Calculated properties

compound, space group, system, experiment, method, net moment [μB/atom]
Nb2VGe2, P4/mbm, -, -, DFT (PBE), 0.1
trigonal Ba2CrMnO6, "P-3m1, No. 164", "(0001) plane strained biaxially by +2%, remaining dimensions unchanged", -, DFT (PBE), 0.4
CuH4NiO4, P-1, -, -, rVV10, 0.3
D03 Fe3Ga, "Fm-3m, No. 225", -, -, DFT (PBEsol), 1.5
triclinic Na4VTeO6, "P-1, No. 2", -, -, PBE+U, 0.0
tetragonal Mn2AgAl, "P4/mmm, No. 123", antiferromagnetic order between adjacent (110) planes, -, DFT (PBEsol), 0.0
tetragonal Mn2AuIn, "P4/mmm, No. 123", -, -, DFT-LDA, 0.0
hexagonal EuCo2Al9, "P6/mmm, No. 191", -, -, DFT (PBE), 0.6
monoclinic AgCrZrS4, "P2/m, No. 10", -, -, HSEsol, 0.4
orthorhombic AuNi2, "Immm, No. 71", -, -, DFT (PBEsol), 0.3
tetragonal La2CoZrO6, "P4/mmm, No. 123", -, -, DFT (PBE), 0.1
rhombohedral FeAlO3, "R32, No. 155", external pressure of 6 GPa, "FeAlO3 (orthorhombic, Pna21) at ambient pressure: saturation moment per atom 0.08 μB (powder, approximate, spontaneous magnetization per Fe)", PBEsol+U, 0.0